[BLYP] CoTi2(110) [I4/mmm, #139], 10.4 Å film: DOS within ~0.2 eV of E_F = 1.159 states/eV per atom, spin polarization around the Fermi energy = 1.74 %, highest spin moment of any atom = 0.132 Bohr magnetons
[LDA] Co2ZrY(110) [P4/mmm, #123], 4.5 Å film (remark: doubtful): DOS within ~0.2 eV of E_F = 1.056 states/eV per atom
[PBEsol] Ir4Ru(10-11) [R-3m, #166], 4.7 Å film: DOS within ~0.2 eV of E_F = 1.433 states/eV per atom
[PBEsol] Pt3Ni, (100) film, about 8 Å thick, with V for the outermost Ni: DOS within ~0.2 eV of E_F = 1.256 states/eV per atom, spin polarization around the Fermi energy = -4.62 %, highest spin moment of any atom = 0.123 Bohr magnetons